AlMnSi(1 0 0) surface [P4/nmm, tetragonal] (9.5 Å thin film) was studied in DFT-r2SCAN (remark: doubtful), where its workfunction equals 4.78 eV.

Within r²SCAN+SOC, NbTa₂(1 0 0) surface [I4/mmm, tetragonal] (8.2 Å thin film) is found to have a workfunction of 3.63 eV.

A (10-10)-oriented slab of Ga₂InNi₂ (about 11 Å thick, orientation given in the ordered crystal's axes, with lead in place of the outermost gallium) was studied in MVS, where its workfunction equals 4.17 eV.

A (100)-oriented slab of NbTi₂C (about 10 Å thick, orientation given in the ordered crystal's axes, with aluminum in place of the outermost titanium) was studied in HSE12s, where its workfunction equals 4.36 eV.